First-principles data

With hybrid DFT (HSE06), we obtain for Ir on Al's site in alpha-Al2O3 (R-3c) (neutral) a distance from Ir to O (the 6 nearest O) of 2.02 Å and a stretching force constant between Ir and O (the 6 nearest O) of 15.1 eV/Å².